## Sb2Te2Se, nanosheet
revPBE results
valence band maximum below the vacuum level: 4.83 eV

## In2GaBi3S9, nanosheet
PW91 results
remark: doubtful
valence band maximum below the vacuum level: 6.30 eV

## InSe, nanosheet, +0.75% biaxial strain in its plane
DFT-PBE results
valence band maximum below the vacuum level: 5.91 eV

## ordered Sb2Se1.5Te1.25S0.25, nanosheet, +2% biaxial strain in its plane
DFT (LDA) results
remark: doubtful
valence band maximum below the vacuum level: 4.81 eV

## PbO, nanosheet, -3% uniaxial strain in its plane, at right angles to a shortest lattice vector
rSCAN results
valence band maximum below the vacuum level: 4.82 eV

## ordered WS1.5Se0.5, nanosheet, +4% biaxial strain in its plane
DFT-PBE results
remark: doubtful
valence band maximum below the vacuum level: 5.53 eV

## ZrSSe, sheet
DFT-PBE results
valence band maximum below the vacuum level: 5.84 eV

## GeSb2S4, nanosheet
DFT (LDA) results
remark: doubtful
valence band maximum below the vacuum level: 6.03 eV

## HfSe2, sheet
optB88-vdW results
valence band maximum below the vacuum level: 5.85 eV

## ordered Hg0.5Zn0.5Cl2, nanosheet, +3% uniaxial strain in its plane, at right angles to a shortest lattice vector, other dimensions held
HSE06@PBE results
valence band maximum below the vacuum level: 8.55 eV

## SnO, nanosheet
DFT-PBE results
valence band maximum below the vacuum level: 5.36 eV

## GeSb2STe3, nanosheet
DFT-PBE results
remark: doubtful
valence band maximum below the vacuum level: 4.93 eV